Relaxed structures from a DFT study of these cases:
- an O vacancy with added NH near the interface of SiO2 on the polar faces of 4H-SiC (model 3)
- an O vacancy near the interface of SiO2 on the polar faces of 4H-SiC (model 3)

They can include metastable forms and reference structures, such as a clean host or a free molecule. Learned potentials proposed many of the starting structures, and made any amorphous part.

A periodic cell (C91H9NO61Si119), relaxed in r2SCAN:
281
Lattice="11.0972 0 0 -0.4268 11.089 0 -0.2774 0.1456 26.3739" pbc="T T T"
C 4.12 4.502 0.6
C 3.272 7.489 0.58
C 0.036 0.058 0.737
C 8.029 0.794 0.66
C 5.025 1.531 0.688
C 1.956 2.189 0.741
C 10.126 3.018 0.716
C 7.129 3.768 0.671
C 1.151 5.227 0.734
C 6.31 6.713 0.749
C 5.506 9.651 0.665
C 9.295 5.972 0.78
C 0.33 8.178 0.779
C 8.507 8.988 0.807
C 2.413 10.415 0.831
Si 3.712 2.758 1.224
Si 9.769 1.269 1.261
Si 6.734 2.031 1.299
Si 0.723 3.503 1.323
Si 8.844 4.247 1.308
Si 5.846 4.987 1.295
Si 2.863 5.745 1.256
Si 8.026 7.209 1.33
Si 5.01 7.946 1.288
Si 4.186 10.889 1.27
Si -0.108 6.461 1.355
Si 2.026 8.662 1.362
Si 10.226 9.451 1.393
Si 7.171 10.189 1.355
Si 1.622 0.549 1.608
C 9.727 1.281 3.188
C 6.724 2.026 3.189
C 3.719 2.765 3.155
C 0.744 3.503 3.218
C 8.852 4.241 3.205
C 5.856 4.985 3.186
C 2.881 5.734 3.17
C -0.1 6.463 3.241
C 8.014 7.22 3.218
C 5.007 7.945 3.187
C 7.163 10.167 3.229
C 4.166 10.892 3.187
C 2.037 8.669 3.25
C 10.175 9.43 3.272
C 1.612 0.548 3.399
Si 6.298 0.302 3.835
Si 8.436 2.513 3.825
Si 5.433 3.26 3.809
Si 2.455 4.005 3.819
Si 7.574 5.479 3.826
Si 4.58 6.219 3.821
Si 6.721 8.435 3.835
Si 3.74 9.172 3.849
Si 3.341 1.053 3.874
Si 0.308 1.798 3.895
Si 10.562 4.74 3.85
Si 1.608 6.947 3.862
Si 9.723 7.7 3.867
Si 0.766 9.89 3.932
Si 8.878 10.657 3.86
C 6.298 0.299 5.729
C 8.434 2.515 5.726
C 5.439 3.26 5.711
C 2.458 4.003 5.727
C 10.569 4.742 5.748
C 7.575 5.478 5.726
C 4.584 6.218 5.722
C 6.72 8.429 5.731
C 3.738 9.176 5.746
C 3.328 1.05 5.763
C 0.319 1.792 5.777
C 1.609 6.953 5.758
C 9.718 7.698 5.761
C 0.762 9.906 5.806
C 8.868 10.652 5.754
Si 6.72 2.026 6.34
Si 8.861 4.245 6.35
Si 5.863 4.985 6.341
Si 1.61 0.558 6.397
Si 9.712 1.29 6.376
Si 3.738 2.779 6.364
Si 0.754 3.517 6.382
Si 2.885 5.722 6.371
Si -0.098 6.467 6.382
Si 8.007 7.202 6.359
Si 5.012 7.938 6.361
Si 2.039 8.672 6.401
Si 10.145 9.42 6.398
Si 7.153 10.153 6.354
Si 4.169 10.897 6.373
C 6.716 2.023 8.225
C 8.867 4.248 8.237
C 5.862 4.985 8.233
C 7.152 10.144 8.238
C 1.605 0.56 8.29
C 9.715 1.287 8.254
C 3.73 2.778 8.25
C 0.756 3.516 8.276
C 2.883 5.724 8.267
C -0.092 6.476 8.275
C 8.014 7.204 8.25
C 5.008 7.934 8.252
C 2.033 8.677 8.29
C 10.15 9.426 8.287
C 4.159 10.893 8.254
Si 8.005 0.784 8.847
Si 7.154 3.753 8.835
Si 10.991 0.065 8.925
Si 4.997 1.536 8.865
Si 2.037 2.287 8.923
Si 10.141 3.009 8.882
Si 4.155 4.492 8.892
Si 1.179 5.241 8.916
Si 9.302 5.973 8.877
Si 6.302 6.711 8.857
Si 3.302 7.441 8.918
Si 0.328 8.198 8.94
Si 8.447 8.931 8.889
Si 5.441 9.659 8.873
Si 2.453 10.405 8.912
C 7.996 0.769 10.709
C 4.982 1.532 10.745
C 7.156 3.748 10.71
C 6.315 6.711 10.745
C -0.114 0.077 10.83
C 2.039 2.298 10.83
C 10.138 3 10.775
C 4.152 4.494 10.803
C 1.174 5.244 10.813
C 9.315 5.974 10.777
C 3.292 7.435 10.825
C 8.464 8.937 10.793
C 5.438 9.648 10.758
C 2.445 10.41 10.802
C 0.331 8.21 10.862
Si 6.71 2 11.271
Si 8.868 4.234 11.334
Si 5.878 4.977 11.316
Si 8.035 7.211 11.342
Si 9.655 1.287 11.429
Si 0.737 3.521 11.441
Si 5.011 7.922 11.383
Si 7.149 10.147 11.367
Si 4.159 10.888 11.387
Si 1.601 0.571 11.456
Si 3.753 2.775 11.479
Si 2.865 5.709 11.484
Si -0.079 6.479 11.477
Si 2.044 8.705 11.493
Si 10.16 9.456 11.506
C 6.699 1.963 13.069
C 8.856 4.254 13.236
C 5.901 4.978 13.203
C 7.142 10.112 13.237
C 1.602 0.608 13.322
C 9.581 1.299 13.318
C 0.696 3.532 13.3
C 8.057 7.219 13.27
C 5.022 7.876 13.255
C 4.178 10.876 13.267
C 2.867 5.679 13.43
C -0.064 6.488 13.404
C 2.074 8.73 13.423
C 3.797 2.791 13.45
Si 7.596 5.499 13.529
C 10.169 9.485 13.464
Si 6.311 0.301 13.762
Si 6.719 8.389 13.818
Si 3.347 1.029 13.924
Si 0.193 1.808 13.947
Si 8.245 2.581 13.908
Si 5.65 3.233 13.912
Si 4.615 6.146 13.888
Si 10.526 4.753 13.959
Si 1.665 7.008 14.044
Si 9.751 7.728 14.001
Si 3.841 9.161 13.964
Si 8.786 10.673 13.991
Si 2.371 3.914 14.074
Si 0.819 10.03 14.083
C 7.013 3.231 15.316
O 6.438 0.431 15.385
O 6.697 8.193 15.436
O 3.445 0.847 15.54
N -0.086 1.872 15.546
O 4.822 5.898 15.488
H 9.635 7.676 15.475
O 10.163 4.872 15.566
O 4.233 9.113 15.59
O 8.453 10.597 15.617
O 2.058 3.675 15.689
O 1.85 7.228 15.669
O 1.049 10.248 15.725
H 7.267 4.201 15.768
H 6.812 2.564 16.143
Si 0.959 2.645 16.53
Si 5.547 8.685 16.483
Si 7.12 11.01 16.453
Si 2.397 0.219 16.61
Si 10.525 4.921 17.147
Si 4.665 5.997 17.088
Si 1.866 6.797 17.235
O 6.322 9.858 17.288
O 1.774 1.51 17.374
O 0.5 6.053 17.446
O 7.897 1.106 17.472
O 3.132 5.844 17.516
O 5.194 7.48 17.498
O 0.127 3.554 17.615
O 5.484 4.811 17.787
O 2.737 10.55 17.812
O 9.314 5.493 18.076
O 1.875 7.876 18.441
Si 7.603 1.613 18.955
O 7.044 3.129 18.968
Si 5.749 4.069 19.197
O 10.526 7.681 19.433
Si 2.599 10.543 19.423
Si 9.646 6.301 19.47
O 6.524 0.652 19.704
O 4.495 3.164 19.664
Si 0.931 8.242 19.724
O 9 1.564 19.77
O 1.173 9.851 19.845
O 3.846 9.618 19.925
O 3.087 0.937 20.086
O 8.207 6.728 20.051
O 6.046 5.201 20.31
O 10.454 5.219 20.386
O 5.874 7.854 20.505
Si 3.866 2.172 20.789
Si 6.789 6.554 20.787
Si 4.782 8.926 21.044
O 1.367 7.638 21.176
Si 6.288 0.583 21.319
Si 9.064 1.68 21.373
O 5.043 1.531 21.705
O 2.939 3.042 21.782
O 9.415 3.188 21.784
Si 10.363 4.491 21.822
O 5.594 10.139 21.773
O 10.147 0.668 22.004
O 7.622 1.219 21.986
O 2.784 5.693 22.095
O 3.824 8.117 22.055
Si 2.471 7.273 22.299
O 7.098 6.376 22.373
O 0.693 4.118 22.455
Si 2.293 4.247 22.633
O 9.638 5.532 22.803
O 8.737 9.647 23.248
Si 8.25 5.997 23.431
Si 9.506 11.063 23.438
O 2.017 7.594 23.862
O -0.123 11.013 24.11
O 2.695 4.197 24.22
O 8.673 7.286 24.293
Si 8.061 8.747 24.411
O 9.04 0.837 24.465
O 7.749 4.934 24.514
O 6.454 8.622 24.519
O 5.269 4.119 24.606
O 7.153 2.44 24.655
O 3.961 9.117 24.68
O 5.964 11.11 24.657
O 4.087 6.409 24.755
Si 3.172 7.734 25.044
Si 3.914 4.827 25.106
Si 7.598 0.999 25.18
Si 6.751 3.88 25.193
Si 5.387 9.681 25.182
Si 0.823 0.394 25.555
O 1.362 1.969 25.695
O 8.546 9.441 25.783
O 1.747 10.55 25.781
H 4.755 1.659 25.963
H 9.883 3.188 25.991
H 0.822 5.367 26.008
H 6.051 6.856 26.028
H 9.053 6.134 26.065
H 0.053 8.334 26.055

A periodic cell (C91H9NO61Si119, charge -2), relaxed in r2SCAN:
281
Lattice="11.0972 0 0 -0.4268 11.089 0 -0.2774 0.1456 26.3739" pbc="T T T"
C 4.122 4.498 0.593
C 3.273 7.484 0.572
C 0.036 0.052 0.728
C 8.03 0.789 0.656
C 5.028 1.525 0.683
C 1.958 2.184 0.735
C 10.129 3.011 0.712
C 7.131 3.764 0.665
C 1.155 5.219 0.728
C 6.312 6.708 0.741
C 5.508 9.645 0.66
C 9.298 5.964 0.776
C 0.332 8.17 0.773
C 8.509 8.985 0.803
C 2.412 10.408 0.818
Si 3.715 2.752 1.224
Si 9.771 1.262 1.263
Si 6.736 2.026 1.301
Si 0.726 3.496 1.324
Si 8.848 4.24 1.311
Si 5.849 4.982 1.297
Si 2.865 5.738 1.257
Si 8.03 7.203 1.327
Si 5.012 7.939 1.288
Si 4.187 10.883 1.269
Si -0.104 6.453 1.355
Si 2.028 8.655 1.359
Si 10.229 9.444 1.393
Si 7.173 10.184 1.359
Si 1.625 0.542 1.602
C 3.725 2.757 3.147
C 9.732 1.271 3.183
C 6.729 2.017 3.184
C 0.749 3.493 3.212
C 8.857 4.231 3.2
C 5.861 4.976 3.18
C 2.887 5.726 3.163
C -0.094 6.453 3.233
C 8.019 7.212 3.21
C 5.013 7.936 3.181
C 2.043 8.66 3.241
C 7.168 10.159 3.225
C 4.172 10.883 3.179
C 10.18 9.42 3.264
C 1.618 0.538 3.389
Si 6.304 0.294 3.841
Si 8.442 2.504 3.831
Si 5.44 3.251 3.814
Si 2.461 3.995 3.82
Si 7.58 5.47 3.831
Si 4.587 6.21 3.825
Si 6.727 8.426 3.84
Si 3.349 1.043 3.874
Si 0.314 1.787 3.897
Si 10.567 4.73 3.854
Si 1.613 6.938 3.863
Si 9.729 7.688 3.869
Si 3.746 9.163 3.851
Si 0.771 9.88 3.933
Si 8.883 10.647 3.864
C 6.31 0.287 5.727
C 8.444 2.503 5.722
C 5.45 3.248 5.706
C 2.469 3.99 5.718
C 10.577 4.729 5.741
C 7.584 5.467 5.721
C 4.594 6.208 5.716
C 1.616 6.941 5.749
C 6.73 8.419 5.728
C 3.748 9.166 5.74
C 8.877 10.639 5.748
C 3.34 1.037 5.751
C 0.327 1.778 5.769
C 9.726 7.683 5.751
C 0.769 9.891 5.797
Si 1.623 0.544 6.396
Si 9.72 1.276 6.386
Si 6.732 2.016 6.354
Si 3.75 2.764 6.369
Si 0.764 3.503 6.385
Si 8.869 4.233 6.362
Si 5.874 4.974 6.353
Si 2.894 5.711 6.373
Si -0.091 6.453 6.39
Si 8.016 7.19 6.37
Si 5.022 7.928 6.369
Si 2.048 8.659 6.405
Si 10.151 9.401 6.403
Si 7.166 10.14 6.37
Si 4.182 10.887 6.381
C 6.731 2.012 8.226
C 3.746 2.76 8.241
C 8.876 4.235 8.234
C 5.874 4.973 8.231
C 8.025 7.189 8.246
C 5.02 7.924 8.247
C 7.169 10.13 8.246
C 1.625 0.542 8.269
C 9.727 1.267 8.251
C 0.769 3.5 8.261
C 2.891 5.712 8.253
C -0.085 6.458 8.27
C 2.045 8.661 8.281
C 10.155 9.398 8.276
C 4.179 10.884 8.252
Si 8.013 0.774 8.874
Si 5.02 1.529 8.891
Si 2.051 2.269 8.92
Si 10.153 2.995 8.889
Si 7.167 3.74 8.862
Si 4.16 4.477 8.891
Si 1.187 5.224 8.915
Si 9.306 5.959 8.903
Si 6.318 6.702 8.872
Si 3.316 7.427 8.921
Si 0.339 8.179 8.946
Si 8.456 8.904 8.923
Si 5.458 9.648 8.886
Si 2.474 10.389 8.911
Si -0.51 11.121 8.909
C 8.008 0.764 10.733
C 7.162 3.751 10.722
C 6.325 6.711 10.738
C 5.018 1.532 10.765
C 2.055 2.273 10.812
C 10.153 2.983 10.754
C 4.147 4.48 10.77
C 1.18 5.224 10.799
C 9.318 5.952 10.782
C 3.31 7.421 10.819
C 8.47 8.894 10.826
C 5.458 9.643 10.759
C 2.481 10.387 10.788
C -0.5 11.114 10.776
C 0.35 8.184 10.856
Si 5.869 4.986 11.318
Si 1.626 0.535 11.425
Si 9.71 1.251 11.392
Si 6.753 2.029 11.369
Si 0.743 3.495 11.43
Si 8.872 4.204 11.401
Si 8.033 7.146 11.446
Si 5.032 7.917 11.391
Si 7.171 10.135 11.396
Si 4.189 10.888 11.394
Si 3.769 2.77 11.48
Si 2.871 5.69 11.473
Si -0.084 6.452 11.473
Si 2.063 8.686 11.491
Si 10.173 9.425 11.51
C 5.828 5.019 13.121
C 9.73 1.186 13.201
C 6.765 2.026 13.185
C 8.878 4.194 13.231
C 1.655 0.555 13.277
C 0.715 3.501 13.288
C 5.033 7.896 13.257
C 7.157 10.11 13.264
C 4.21 10.887 13.266
C 3.8 2.789 13.441
C 2.853 5.678 13.411
C -0.066 6.457 13.38
C 8.028 7.1 13.36
C 2.095 8.71 13.421
C 10.184 9.426 13.467
Si 6.337 0.348 13.791
Si 6.75 8.354 13.846
Si 3.37 1.025 13.905
Si 0.274 1.74 13.886
Si 5.656 3.333 13.917
Si 10.506 4.716 13.922
Si 7.511 5.254 13.907
Si 4.596 6.171 13.866
Si 8.509 2.424 14.007
Si 1.638 6.986 14.019
Si 9.725 7.663 14.007
Si 3.864 9.176 13.96
Si 8.831 10.655 13.97
Si 2.377 3.912 14.056
Si 0.832 9.998 14.07
C 6.755 4.156 15.337
O 6.388 0.476 15.418
O 3.432 0.856 15.528
N 0.132 1.717 15.504
O 4.637 6.106 15.512
H 9.703 7.641 15.49
O 6.689 8.224 15.474
O 10.234 4.88 15.552
O 4.236 9.173 15.593
O 8.471 10.642 15.605
O 2.071 3.723 15.69
O 1.726 7.192 15.664
O 1.07 10.218 15.716
H 6.115 4.771 15.929
H 7.38 3.565 15.999
Si 7.147 11.123 16.417
Si 1.014 2.635 16.502
Si 5.559 8.789 16.492
Si 2.365 0.247 16.585
Si 10.516 4.879 17.131
Si 4.584 6.166 17.118
Si 1.769 6.831 17.232
O 6.369 9.953 17.284
O 1.844 1.556 17.422
O 7.905 1.214 17.46
O 5.162 7.621 17.549
O 0.093 3.492 17.571
O 0.478 5.995 17.564
O 3.076 5.977 17.602
O 2.683 10.552 17.807
O 5.382 4.984 17.87
O 9.287 5.446 18.064
O 1.731 7.97 18.389
Si 7.559 1.708 18.924
O 6.958 3.209 18.953
Si 5.663 4.142 19.207
Si 9.609 6.264 19.445
Si 2.543 10.551 19.405
O 10.453 7.674 19.481
O 6.5 0.721 19.683
O 4.42 3.204 19.651
Si 0.855 8.27 19.72
O 8.941 1.684 19.782
O 3.79 9.616 19.913
O 1.117 9.876 19.882
O 8.158 6.665 20.032
O 3.056 0.936 20.099
O 5.968 5.203 20.396
O 10.415 5.189 20.384
O 5.86 7.875 20.512
Si 3.822 2.191 20.769
Si 6.752 6.557 20.797
Si 4.75 8.945 21.018
O 1.345 7.644 21.158
Si 6.253 0.621 21.288
Si 9.016 1.717 21.383
O 5.016 1.575 21.688
O 5.552 10.175 21.733
O 2.894 3.046 21.78
Si 10.337 4.504 21.835
O 9.386 3.202 21.867
O 10.103 0.679 21.981
O 7.583 1.231 21.991
O 3.805 8.131 22.045
O 2.765 5.704 22.09
Si 2.451 7.288 22.28
O 7.09 6.422 22.386
O 0.669 4.144 22.475
Si 2.273 4.26 22.631
O 9.631 5.575 22.799
O 8.742 9.645 23.242
Si 8.239 6.017 23.434
Si 9.495 11.074 23.42
O 2.01 7.601 23.853
O -0.131 11.037 24.091
O 2.692 4.204 24.214
O 8.663 7.292 24.317
Si 8.057 8.756 24.41
O 9.026 0.836 24.453
O 7.746 4.932 24.498
O 6.45 8.633 24.503
O 5.268 4.122 24.6
O 7.149 2.44 24.652
O 4.082 6.409 24.743
O 3.958 9.116 24.674
O 5.952 11.115 24.656
Si 3.167 7.733 25.037
Si 3.913 4.827 25.103
Si 7.59 0.998 25.18
Si 6.75 3.881 25.191
Si 5.382 9.682 25.181
Si 0.818 0.394 25.546
O 1.362 1.967 25.685
O 8.536 9.456 25.777
O 1.741 10.547 25.765
H 4.759 1.655 25.958
H 9.885 3.18 25.988
H 0.826 5.358 26.003
H 6.053 6.85 26.02
H 0.054 8.326 26.049
H 9.058 6.122 26.061

A periodic cell (C91H9NO61Si119), relaxed in r2SCAN:
281
Lattice="11.0972 0 0 -0.4268 11.089 0 -0.2774 0.1456 26.3739" pbc="T T T"
C 4.118 4.495 0.598
C 3.268 7.483 0.582
C 0.032 0.05 0.738
C 8.026 0.787 0.663
C 5.023 1.523 0.689
C 1.953 2.182 0.743
C 10.123 3.01 0.719
C 7.128 3.762 0.67
C 1.148 5.219 0.735
C 5.503 9.643 0.668
C 9.291 5.965 0.784
C 6.306 6.707 0.75
C 0.327 8.17 0.782
C 8.504 8.982 0.811
C 2.409 10.408 0.832
Si 3.71 2.75 1.226
Si 9.766 1.261 1.265
Si 6.731 2.025 1.301
Si 0.72 3.495 1.326
Si 8.842 4.24 1.313
Si 5.844 4.98 1.297
Si 2.859 5.737 1.257
Si 8.023 7.202 1.333
Si 5.006 7.939 1.292
Si 4.183 10.882 1.273
Si -0.111 6.453 1.359
Si 2.022 8.655 1.366
Si 10.223 9.444 1.397
Si 7.168 10.182 1.361
Si 1.619 0.542 1.611
C 9.723 1.272 3.192
C 6.721 2.017 3.191
C 3.716 2.757 3.156
C 0.74 3.494 3.22
C 8.848 4.233 3.207
C 5.853 4.977 3.187
C 2.878 5.726 3.17
C -0.103 6.455 3.243
C 8.01 7.213 3.22
C 5.003 7.937 3.19
C 7.159 10.159 3.233
C 4.162 10.884 3.189
C 2.033 8.662 3.253
C 10.171 9.421 3.275
C 1.608 0.539 3.401
Si 6.295 0.294 3.841
Si 8.433 2.505 3.829
Si 5.43 3.252 3.811
Si 2.452 3.997 3.82
Si 7.57 5.471 3.83
Si 4.577 6.211 3.824
Si 6.717 8.427 3.841
Si 3.338 1.044 3.877
Si 0.305 1.789 3.898
Si 10.559 4.732 3.853
Si 1.604 6.939 3.864
Si 9.72 7.691 3.872
Si 3.736 9.164 3.853
Si 0.761 9.882 3.938
Si 8.873 10.648 3.865
C 6.295 0.288 5.735
C 8.431 2.506 5.729
C 5.436 3.25 5.713
C 2.456 3.994 5.726
C 10.566 4.734 5.748
C 7.572 5.47 5.727
C 4.58 6.21 5.723
C 6.716 8.421 5.736
C 3.734 9.167 5.75
C 3.324 1.039 5.764
C 0.314 1.782 5.779
C 1.605 6.945 5.758
C 9.714 7.689 5.764
C 0.755 9.895 5.811
C 8.863 10.641 5.758
Si 6.718 2.017 6.345
Si 5.86 4.978 6.345
Si 1.605 0.547 6.399
Si 9.707 1.279 6.379
Si 3.735 2.768 6.364
Si 0.752 3.508 6.381
Si 8.858 4.237 6.353
Si 2.881 5.715 6.371
Si -0.102 6.458 6.386
Si 8.002 7.194 6.364
Si 5.008 7.93 6.367
Si 2.035 8.663 6.406
Si 10.138 9.408 6.408
Si 7.15 10.142 6.365
Si 4.166 10.888 6.378
C 6.714 2.013 8.228
C 3.727 2.766 8.247
C 8.866 4.241 8.236
C 5.857 4.978 8.233
C 1.599 0.547 8.293
C 9.71 1.273 8.255
C 0.755 3.506 8.271
C 2.876 5.717 8.264
C -0.096 6.467 8.278
C 8.008 7.195 8.25
C 5.004 7.925 8.257
C 2.029 8.668 8.296
C 10.139 9.411 8.299
C 7.15 10.132 8.253
C 4.157 10.884 8.26
Si 7.15 3.746 8.836
Si 10.984 0.049 8.927
Si 8 0.774 8.858
Si 4.997 1.53 8.869
Si 2.034 2.276 8.917
Si 10.14 2.996 8.875
Si 4.147 4.482 8.886
Si 1.174 5.231 8.914
Si 9.294 5.971 8.883
Si 6.302 6.705 8.868
Si 3.3 7.431 8.921
Si 0.323 8.187 8.946
Si 8.437 8.908 8.919
Si 5.438 9.649 8.882
Si 2.451 10.395 8.914
C 7.991 0.76 10.729
C 7.155 3.748 10.701
C 6.31 6.707 10.748
C 4.986 1.528 10.753
C 2.036 2.282 10.826
C 10.141 2.985 10.755
C 4.139 4.483 10.78
C 1.167 5.233 10.817
C 9.311 5.975 10.772
C 3.29 7.427 10.832
C 8.447 8.898 10.835
C 5.433 9.642 10.768
C 2.447 10.401 10.808
C 10.55 11.145 10.837
C 0.329 8.2 10.869
Si 6.714 2.014 11.283
Si 8.874 4.238 11.318
Si 5.867 4.978 11.311
Si 1.598 0.553 11.441
Si 9.656 1.281 11.418
Si 0.731 3.506 11.421
Si 8.016 7.151 11.441
Si 5.014 7.911 11.393
Si 7.144 10.13 11.386
Si 4.162 10.886 11.39
Si 3.753 2.773 11.466
Si 2.864 5.696 11.476
Si -0.093 6.469 11.475
Si 2.042 8.694 11.493
Si 10.143 9.43 11.516
C 6.707 1.994 13.094
C 8.902 4.248 13.143
C 5.85 4.984 13.129
C 1.597 0.588 13.321
C 9.594 1.284 13.329
C 0.701 3.512 13.304
C 5.018 7.878 13.269
C 7.125 10.102 13.265
C 4.18 10.883 13.274
C 3.784 2.78 13.444
C 2.858 5.675 13.434
C -0.067 6.481 13.402
C 8.021 7.106 13.37
C 2.073 8.726 13.428
C 10.148 9.457 13.484
Si 6.311 0.331 13.772
Si 6.73 8.344 13.85
Si 3.349 1.026 13.916
Si 0.213 1.79 13.857
Si 8.278 2.645 13.86
Si 5.639 3.296 13.893
Si 10.507 4.749 13.913
Si 7.53 5.258 13.89
Si 4.623 6.135 13.867
Si 2.382 3.912 14.04
Si 1.652 7.001 14.039
Si 9.709 7.68 14.026
Si 3.846 9.162 13.965
Si 8.764 10.653 13.979
Si 0.803 10 14.076
C 7.154 3.719 15.114
O 6.433 0.549 15.392
O 3.421 0.859 15.542
N -0.02 1.903 15.528
O 10.194 4.821 15.545
O 4.836 5.936 15.482
H 9.689 7.655 15.509
O 6.695 8.25 15.478
O 4.22 9.155 15.598
O 8.462 10.709 15.631
O 2.056 3.639 15.675
O 1.828 7.234 15.669
O 1.007 10.267 15.729
H 10.454 1.236 15.967
H 7.16 3.713 16.2
Si 5.535 8.742 16.498
Si 7.095 11.1 16.453
Si 2.404 0.192 16.607
Si 1.036 2.689 16.578
Si 10.519 4.919 17.125
Si 4.684 6.041 17.078
Si 1.87 6.795 17.227
O 6.296 9.944 17.284
O 1.744 1.477 17.383
O 7.915 1.193 17.465
O 3.148 5.856 17.497
O 0.528 6.005 17.452
O 5.179 7.532 17.51
O 0.108 3.531 17.611
O 5.498 4.863 17.802
O 2.736 10.537 17.813
O 9.317 5.49 18.057
O 1.86 7.872 18.434
Si 7.602 1.664 18.961
O 7.04 3.176 18.998
Si 5.732 4.104 19.207
O 10.52 7.666 19.432
Si 2.595 10.538 19.427
Si 9.638 6.286 19.463
O 4.476 3.177 19.638
O 6.53 0.68 19.69
Si 0.924 8.233 19.723
O 9.001 1.601 19.776
O 1.166 9.845 19.839
O 3.844 9.619 19.924
O 8.194 6.699 20.039
O 3.08 0.941 20.069
O 6.004 5.218 20.343
O 10.444 5.196 20.372
O 5.886 7.872 20.512
Si 3.857 2.183 20.77
Si 6.781 6.559 20.798
Si 4.784 8.934 21.046
O 1.368 7.634 21.173
Si 6.285 0.601 21.306
Si 9.061 1.69 21.384
O 5.037 1.548 21.683
O 2.927 3.049 21.761
O 9.42 3.191 21.814
Si 10.363 4.497 21.825
O 5.59 10.159 21.76
O 10.133 0.659 22
O 7.613 1.236 21.981
O 2.793 5.698 22.092
O 3.824 8.125 22.053
Si 2.474 7.276 22.3
O 7.103 6.388 22.381
O 0.696 4.134 22.455
Si 2.298 4.253 22.629
O 9.643 5.558 22.787
O 8.734 9.637 23.249
Si 8.255 5.998 23.436
Si 9.5 11.056 23.439
O 2.014 7.596 23.859
O -0.128 11.013 24.109
O 2.705 4.189 24.211
O 8.668 7.28 24.31
Si 8.055 8.742 24.417
O 9.03 0.833 24.459
O 7.769 4.911 24.5
O 6.448 8.616 24.515
O 5.278 4.133 24.602
O 7.14 2.429 24.657
O 3.957 9.113 24.681
O 5.959 11.102 24.658
O 4.079 6.407 24.754
Si 3.166 7.732 25.049
Si 3.917 4.824 25.107
Si 7.591 0.991 25.184
Si 6.756 3.876 25.193
Si 5.383 9.674 25.186
Si 0.819 0.388 25.557
O 1.359 1.963 25.695
O 8.536 9.442 25.785
O 1.742 10.543 25.781
H 4.753 1.651 25.964
H 9.879 3.179 25.994
H 0.817 5.359 26.01
H 6.047 6.851 26.029
H 9.051 6.124 26.069
H 0.049 8.327 26.058
